Computed values

## Cu₂PtIr (space group R3̄m, No. 166)
DFT (r2SCAN) results
volume: 13.4 Å3/atom

## strontium zinc oxysulfide (SrZnOS) (space group Cmcm, No. 63)
hybrid DFT (HSE06) results
theoretical smallest direct band-gap energy E_g,dir: 3.63 eV
bandgap calculated with spin–orbit coupling (SOC): 3.63 eV

## Sn₂IrNi (space group P3̄m1, No. 164)
DFT (r2SCAN) results
bandwidth of hyperbolic dispersion: 0.00 eV
absorptive part ε_2 of the interband dielectric function averaged from 800 to 2500 nm: 19

## InLaBa₂S₅ (space group Cmc2₁, No. 36)
r2SCAN+rVV10 results
barium 5p occupation number per atom: 6.0
centroid of the occupied Ba 5p PDOS (E_VBM = 0): -11.57 eV
lanthanum 5d occupation number per atom: 1.8
lanthanum 4f occupation number per atom: 0.2
centroid of the occupied La 4f PDOS (E_VBM = 0): -0.78 eV
indium 5s occupation number per atom: 1.0

## Sn₅Ni₆Y₃ (space group Immm, No. 71)
DFT (r2SCAN) results
lightness in the CIE L*a*b* color space: 73
CIELAB a*: 2
CIELAB b*: 2
C*_ab: 3

## La5Pd5Pt2 (space group C2/m)
DFT (r2SCAN) results
worst-axis ρ_0λ: 27.2 ×10⁻¹⁶ Ω m²

## RhAsO₄ (space group Cmmm, No. 65)
DFT (r2SCAN) results
C_abs/V of a small sphere in water (400–700 nm): 5.1 μm²/μm³
C_abs/V of a small sphere in water (700–1350 nm): 0.60 μm²/μm³

## Pd₃NaO₄ (space group Pm3̄n, No. 223)
DFT (r2SCAN) results
elastic stiffness constant C11: 300 GPa
elastic stiffness constant C12: 130 GPa
elastic stiffness constant C44: 49.6 GPa

## Bi₂S₆O₂₁ (space group P1̄, No. 2)
r2SCAN+rVV10 results
average QTAIM atomic volume of Bi: 16.0 Å3
average QTAIM atomic volume of S: 3.7 Å3
average QTAIM atomic volume of O: 15.2 Å3

## CrY₂K₃Se₆ (space group C2/m, No. 12)
r2SCAN+rVV10 results
volume: 26.8 Å3/atom

## Ag₈MgCa₃ (space group R3m, No. 160)
DFT (r2SCAN) results
interband contribution to ε_2 at 0.5 eV: 121
interband contribution to ε_2 at 0.75 eV: 46
interband contribution to ε_2 at 1 eV: 25
interband contribution to ε_2 at 1.25 eV: 12
interband contribution to ε_2 at 1.5 eV: 8.3
interband contribution to ε_2 at 2 eV: 4.7

## RuKH₂Cl₈ (space group P1̄, No. 2)
r2SCAN+rVV10 results
effective mass of holes in a direction inclined at 18° to [101]: 3.9 m_e
effective mass of holes in a direction inclined at 17° to [101̄]: 8.7 m_e
hole effective mass at 11° from the normal to the ac plane: 29 m_e

## InRbFr₂F₆ (space group Fm3̄m, No. 225)
DFT (r2SCAN) results
volume: 21.6 Å3/atom

## C₁₃H₉CoNO₅ (space group C2/c, No. 15)
hybrid DFT (HSE06) results
theoretical smallest direct band-gap energy E_g,dir: 3.05 eV

## MnCuI₄ (space group I4̄, No. 82)
r2SCAN+U+rVV10 results
N(E_F) with SOC: 0.66 per eV per atom

## C8H2O4F4·2H2O (space group P21/c)
r2SCAN+rVV10 shifted to the HSE06 gap results
long-wavelength refractive index: 1.68
electronic part of the relative permittivity (ε_el): 2.83
589 nm refractive index: 1.73
birefringence Δn at long wavelengths: 0.274
birefringence at a wavelength of 589 nm: 0.313
Abbe coefficient: 21

## ZnLi₄H₆ (space group Cc, No. 9)
DFT (r2SCAN) results
average Bader charge of Li: 0.88 e
average Bader charge of Zn: 0.53 e
average Bader charge of H: -0.68 e

## GeNTe (space group C2/m, No. 12)
r2SCAN+rVV10 shifted to the HSE06 gap results
direct absorption edge (α = 10 μm⁻¹): 0.87 eV
photovoltaic efficiency limit of a 0.5 μm film from direct optical transitions: 23.1 %

## VInCaF₆ (space group P312, No. 149)
r2SCAN+U results
electron DOS mass m_de: 24 m_e
conduction band effective density of states N_c at 300 K: 3e+21 per cm³
gap to the next-higher conduction band in the same spin channel: 1.60 eV
separation between the spin-up and spin-down conduction band minima: 1.20 eV
effective hole mass: 2.9 m_e
effective hole mass for density of states calculations: 2.6 m_e

## AgEu₂Si₃ (space group Fddd, No. 70)
DFT (r2SCAN) results
silicon 3p occupation number per atom: 3.0
barycentre of the filled part of the Si 3p band referenced to the Fermi energy: -3.08 eV

## Mn₂CrTi (space group Fm3̄m, No. 225)
DFT (r2SCAN) results
magnetic moment at the Ti site: -1.13 μB
magnetic moment at the Cr site: -3.04 μB
magnetic moment at the Mn site: 2.94 μB

## Al₂Zn₂Ti₃ (space group Cmmm, No. 65)
DFT (r2SCAN) results
remark: metallic, and in good metals electrons carry most of the heat
bulk modulus divided by modulus of rigidity: 1.49
speed of sound (longitudinal): 6.70 km/s
shear wave velocity: 3.99 km/s
average speed of sound: 4.42 km/s
Debye temperature T_D: 527 K
minimum lattice thermal conductivity: 1.3 W/mK

## Sc2Hf3Fe2 (space group C2/m)
DFT (r2SCAN) results
scandium electric field gradient (V_zz): 1.91 ×10²¹ V/m²
Sc-site field-gradient asymmetry parameter: 0.00
Sc quadrupolar coupling magnitude: 10.2 MHz
highest NQR transition frequency for Sc: 2.18 MHz
iron electric field gradient (V_zz): -2.65 ×10²¹ V/m²
Fe-site field-gradient asymmetry parameter: 0.42

## La₄GeTeSe₂ (space group P2/m, No. 10)
r2SCAN+rVV10 results
barycentre of the filled part of the Ge 4p band referenced to the Fermi energy: -1.46 eV
tellurium 5s occupation number per atom: 1.5
barycentre of the filled part of the Te 5s band referenced to the Fermi energy: -12.06 eV
tellurium 5p occupation number per atom: 4.3
barycentre of the filled part of the Te 5p band referenced to the Fermi energy: -3.78 eV
selenium 4p occupation number per atom: 4.5

## Ga₅PtIrLa (space group Imm2, No. 44)
DFT (r2SCAN) results
average Bader charge of La: 1.62 e
average Bader charge of Ir: -1.51 e
average Bader charge of Pt: -1.50 e
average Bader charge of Ga: 0.28 e

## Rh₂MgSe₄ (space group Fd3̄m, No. 227)
DFT (r2SCAN) results
bulk elastic modulus: 88 GPa

## Mo₂Tl₃KO₈ (space group P3̄m1, No. 164)
r2SCAN + spin-orbit coupling results
spin splitting ΔE_VB: 0.00 meV
k-linear spin-splitting coefficient of the valence band: 0.00 eV Å
conduction-band spin splitting: 0.00 meV
conduction-band spin-splitting coefficient α: 0.00 eV Å

## InNiCa (space group Pnma, No. 62)
DFT (r2SCAN) results
interband contribution to ε_2 at 3 eV: 8.4
interband contribution to ε_2 at 5 eV: 3.8

## Ga₂Cs₂Sb₂O₇ (space group P3̄m1, No. 164)
r2SCAN + spin-orbit coupling results
spin splitting ΔE_VB: 0.00 meV
k-linear spin-splitting coefficient of the valence band: 0.00 eV Å
conduction-band spin splitting: 0.00 meV
conduction-band spin-splitting coefficient α: 0.00 eV Å

## Mn₃Ag₂Br₈ (space group R3̄m, No. 166)
r2SCAN+U+rVV10 results
silver 4d occupation number per atom: 9.9
centroid of the occupied Ag 4d PDOS (E_VBM = 0): -2.04 eV
manganese 3d occupation number per atom: 5.2
centroid of the occupied Mn 3d PDOS (E_VBM = 0): -3.52 eV
bromine 4p occupation number per atom: 5.6
centroid of the occupied Br 4p PDOS (E_VBM = 0): -2.49 eV

## EuSO4 (space group Pnma)
DFT (r2SCAN) results
electron DOS mass m_de: 0.31 m_e
conduction band effective density of states N_c at 300 K: 4.4e+18 per cm³
gap to the next-higher conduction band in the same spin channel: 0.54 eV
separation between the spin-up and spin-down conduction band minima: 0.40 eV
splitting between the top valence band and the next same-spin band: 0.00 eV

## MnCaNaCl₅ (space group C2/c, No. 15)
r2SCAN+U+rVV10 results
net magnetic moment μ: 0.00 Bohr magnetons per atom